Calculated properties

Within r2SCAN+rVV10, CuCoIn$_{2}$Se$_{5}$ [P-3] (remark: the magnetic order is undecided) is found to have a largest site-resolved magnetic moment of 1.14 Bohr magnetons, a magnetisation μ$_{0M}$ of 0.01 T, a magnitude of the spin polarisation P at the Fermi energy of 21 % and an energetic preference for ferromagnetism over the lowest-lying alternative ordering of 0.0 meV per magnetic atom.

Mn2Co2C [P4/mmm] was studied in DFT-r2SCAN, where its largest site-resolved magnetic moment equals 3.96 Bohr magnetons, its magnetisation μ$_{0M}$ equals 0.89 T, its magnitude of the spin polarisation P at the Fermi energy equals 6 % and its energetic preference for ferromagnetism over the lowest-lying alternative ordering equals -28 meV per magnetic atom.

Within DFT-r2SCAN, MnCoIr$_{2}$ [P4/mmm] (remark: the magnetic order is undecided) is found to have a largest site-resolved magnetic moment of 3.46 Bohr magnetons, a magnetisation μ$_{0M}$ of 0.48 T, a magnitude of the spin polarisation P at the Fermi energy of 20 % and an energetic preference for ferromagnetism over the lowest-lying alternative ordering of -213 meV per magnetic atom.

LiV4OF15 [Amm2] was studied in r2SCAN+U+rVV10, where its largest site-resolved magnetic moment equals 0.76 Bohr magnetons, its magnetisation μ$_{0M}$ equals 0.00 T and its energetic preference for ferromagnetism over the lowest-lying alternative ordering equals -47 meV per magnetic atom.

Within r2SCAN+U, Zn$_{7}$Fe$_{2}$O$_{10}$ [R3m] is found to have a largest site-resolved magnetic moment of 4.05 Bohr magnetons and an energetic preference for ferromagnetism over the lowest-lying alternative ordering of -140 meV per magnetic atom.

Within DFT-r2SCAN, Ti3Ta2NbMn6Ge5Si [Amm2] (remark: the magnetic order is undecided) is found to have a largest site-resolved magnetic moment of 3.14 Bohr magnetons, a magnetisation μ$_{0M}$ of 0.00 T, a magnitude of the spin polarisation P at the Fermi energy of 0.00 % and an energetic preference for ferromagnetism over the lowest-lying alternative ordering of -2.6 meV per magnetic atom.

Within DFT-HSE06, Ni$_{2}$InAlO$_{5}$ [P2$_{1}$] (remark: the magnetic order is undecided) is found to have a largest site-resolved magnetic moment of 1.73 Bohr magnetons, a magnetisation μ$_{0M}$ of 0.06 T and an energetic preference for ferromagnetism over the lowest-lying alternative ordering of -48 meV per magnetic atom.

Within DFT-r2SCAN, SrCo$_{2}$NbN$_{3}$ [P4/nmm] (remark: the magnetic order is undecided) is found to have a largest site-resolved magnetic moment of 1.33 Bohr magnetons, a magnetisation μ$_{0M}$ of 0.31 T, a magnitude of the spin polarisation P at the Fermi energy of 59 % and an energetic preference for ferromagnetism over the lowest-lying alternative ordering of 3 meV per magnetic atom.

Within DFT-r2SCAN, Cu$_{2}$Ni$_{2}$Fe$_{5}$O$_{12}$ [C2/m] is found to have a largest site-resolved magnetic moment of 3.98 Bohr magnetons and a magnetisation μ$_{0M}$ of 1.60 T.

Within r2SCAN+U+rVV10, Mg$_{4}$Co$_{8}$Si$_{16}$O$_{39}$ClF$_{9}$ [P1] (remark: the magnetic order is undecided) is found to have a largest site-resolved magnetic moment of 2.63 Bohr magnetons, a magnetisation μ$_{0M}$ of 0.27 T and an energetic preference for ferromagnetism over the lowest-lying alternative ordering of 0.0 meV per magnetic atom.

Within r2SCAN+U, montroseite VO(OH) is found to have a largest site-resolved magnetic moment of 1.53 Bohr magnetons, a magnetisation μ$_{0M}$ of 0.66 T and an energetic preference for ferromagnetism over the lowest-lying alternative ordering of 4 meV per magnetic atom.

Within DFT-r2SCAN, VPd$_{6}$Te$_{2}$ [I4mm] is found to have a largest site-resolved magnetic moment of 1.72 Bohr magnetons, a magnetisation μ$_{0M}$ of 0.00 T, a magnitude of the spin polarisation P at the Fermi energy of 0.00 % and an energetic preference for ferromagnetism over the lowest-lying alternative ordering of -21 meV per magnetic atom.